DFT results

## MgAg(110) (Pm-3m)/CsAgO(110) (I4/m) stack
r2SCAN+rVV10 results
remark: this method failed a lab check: work of separation
interface separation energy: 0.659 J/m^2

## NbGe2(0001) (P6_222)/Ba3P2O8(0001) (R-3m) stack
r2SCAN+rVV10 results
remark: this method failed a lab check: work of separation
interface separation energy: 0.529 J/m^2

## BiVO4(010) (C2/c)/Lu2O3(100) (Ia-3) stack
r2SCAN+rVV10 results
interface separation energy: 1.49 J/m^2
d_min (film–substrate): 2.07 angstrom
interface dipole Δ: -0.00835 eV

## GeTe(100) (Fm-3m)/Sb2TeSe2(0001) (R3m) stack, lattice match 2
r2SCAN+rVV10 results
interface separation energy: 0.334 J/m^2
d_min (film–substrate): 3.52 angstrom

## FePt(100) (P4/mmm)/LaAlO3(10-14) (R-3c) stack
r2SCAN+rVV10 results
remark: this method failed a lab check: work of separation
interface separation energy: 1.64 J/m^2

## I41/a SrMoO4(001) on I41/a SrZnF4(001)
r2SCAN+rVV10 results
interface separation energy: 1.34 J/m^2
d_min (film–substrate): 2.48 angstrom
interface dipole Δ: -0.227 eV

## HfSiO4(100) (I4_1/amd)/WSe2(0001) (P6_3/mmc) stack
r2SCAN+rVV10 results
interface separation energy: 0.379 J/m^2
d_min (film–substrate): 3.04 angstrom
interface dipole Δ: 0.180 eV

## ZrN(100) (Fm-3m)/NbC(100) (Fm-3m) stack
r2SCAN+rVV10 results
interface separation energy: 3.62 J/m^2
d_min (film–substrate): 2.24 angstrom
Φ(ZrN) − Φ(NbC): -1.63 eV

## CuAlO2(10-10) (P6_3/mmc)/ScVO4(101) (I4_1/amd) stack
r2SCAN+rVV10 results
interface separation energy: 0.912 J/m^2
d_min (film–substrate): 2.03 angstrom
interface dipole Δ: 1.44 eV

## V2B3(010) (Cmcm)/Sr3Ti2O7(001) (I4/mmm) stack
r2SCAN+rVV10 results
remark: this method failed a lab check: work of separation
interface separation energy: 1.26 J/m^2

## Pd(100) (Fm-3m)/CaZrO3(010) (Pnma) stack
r2SCAN+rVV10 results
remark: this method failed a lab check: work of separation
interface separation energy: 1.69 J/m^2

## Ni3Se2(10-11) (R32)/BaAgSb(0001) (P6_3/mmc) stack, lattice match 2
r2SCAN+rVV10 results
remark: this method failed a lab check: work of separation
interface separation energy: 0.759 J/m^2

## TlInS2(0001) (P6_3/mmc)/Si(100) (Fd-3m) stack, lattice match 2
r2SCAN+rVV10 results
interface separation energy: 0.714 J/m^2
d_min (film–substrate): 2.66 angstrom
interface dipole Δ: -1.28 eV

## Ta2GaC(0001) (P6_3/mmc)/Ta2AlC(0001) (P6_3/mmc) stack
r2SCAN+rVV10 results
interface separation energy: 7.05 J/m^2
d_min (film–substrate): 3.02 angstrom
Φ(Ta2GaC) − Φ(Ta2AlC): -0.0295 eV

## Fm-3m SrO(100) on F-43m TiPtGe(100)
r2SCAN+rVV10 results
interface separation energy: 1.28 J/m^2
d_min (film–substrate): 1.90 angstrom
interface dipole Δ: -3.35 eV

## R-3m CdCN2(01-12) on P42/mnm TiO2(101), fit 2
r2SCAN+rVV10 results
interface separation energy: 0.773 J/m^2
d_min (film–substrate): 2.16 angstrom
interface dipole Δ: -0.966 eV

## P63/mmc Zr(10-10) on I41/amd YSi2(103), fit 2
r2SCAN+rVV10 results
interface separation energy: 2.88 J/m^2
d_min (film–substrate): 2.58 angstrom
Φ(Zr) − Φ(YSi2): -0.524 eV

## PbSb2O6(11-20) (P-31m)/MoTe2(0001) (P6_3/mmc) stack
r2SCAN+rVV10 results
interface separation energy: 0.335 J/m^2
d_min (film–substrate): 3.15 angstrom
interface dipole Δ: 0.388 eV

## Ta(111) (Im-3m)/Ta2C(0001) (P-3m1) stack
r2SCAN+rVV10 results
interface separation energy: 4.56 J/m^2
d_min (film–substrate): 2.60 angstrom
Φ(Ta) − Φ(Ta2C): -1.11 eV

## Li(100) (Im-3m)/Mo5Ge3(100) (I4/mcm) stack
r2SCAN+rVV10 results
interface separation energy: 2.01 J/m^2
d_min (film–substrate): 2.44 angstrom
Φ(Li) − Φ(Mo5Ge3): -1.07 eV

## P63/mmc BaNiO3(10-10) on C2/c Ta2O5(100)
r2SCAN+rVV10 results
interface separation energy: 0.957 J/m^2
d_min (film–substrate): 2.23 angstrom
interface dipole Δ: -2.92 eV

## Ag(100) (Fm-3m)/La2SiO5(010) (P2_1/c) stack, lattice match 3
r2SCAN+rVV10 results
remark: this method failed a lab check: work of separation
interface separation energy: 0.697 J/m^2

## Nb4AlC3(0001) (P6_3/mmc)/HfB2(0001) (P6/mmm) stack
r2SCAN+rVV10 results
interface separation energy: 7.34 J/m^2
d_min (film–substrate): 2.49 angstrom
Φ(Nb4AlC3) − Φ(HfB2): -1.64 eV

## Pbam Ti9Se2(010) on Fm-3m Au(110), fit 2
r2SCAN+rVV10 results
interface separation energy: 2.51 J/m^2
d_min (film–substrate): 2.57 angstrom
Φ(Ti9Se2) − Φ(Au): -0.981 eV

## P-3m1 CaMg2As2(10-11) on F-43m GaAs(110)
r2SCAN+rVV10 results
interface separation energy: 0.443 J/m^2
d_min (film–substrate): 2.61 angstrom
interface dipole Δ: -1.14 eV

## Fm-3m Pt(110) on Pm-3n V3Ge(110)
r2SCAN+rVV10 results
interface separation energy: 7.18 J/m^2
d_min (film–substrate): 2.39 angstrom
Φ(Pt) − Φ(V3Ge): 1.66 eV

## GeO2(101) (P4_2/mnm)/MnTiO3(0001) (R-3) stack
r2SCAN+rVV10 results
interface separation energy: 0.904 J/m^2
d_min (film–substrate): 2.10 angstrom
interface dipole Δ: 0.955 eV

## Ca2SnO4(101) (Pbam)/YVO4(110) (I4_1/amd) stack
r2SCAN+rVV10 results
interface separation energy: 1.24 J/m^2
d_min (film–substrate): 2.19 angstrom
interface dipole Δ: -1.94 eV

## Pm-3m LaCd(100) on P63mc InN(10-10)
r2SCAN+rVV10 results
remark: this method failed a lab check: work of separation
interface separation energy: 2.69 J/m^2

## NbN(100) (Fm-3m)/LaMg2(100) (Fd-3m) stack
r2SCAN+rVV10 results
interface separation energy: 1.89 J/m^2
d_min (film–substrate): 2.12 angstrom
Φ(NbN) − Φ(LaMg2): -0.398 eV

## Ti2AlN(0001) (P6_3/mmc)/MgO(100) (Fm-3m) stack
r2SCAN+rVV10 results
remark: this method failed a lab check: work of separation
interface separation energy: 0.829 J/m^2

## I4/mmm Ca2ZnN2(001) on I4/mmm Ba2ZrO4(001)
r2SCAN+rVV10 results
interface separation energy: 1.16 J/m^2
d_min (film–substrate): 2.23 angstrom
interface dipole Δ: 0.379 eV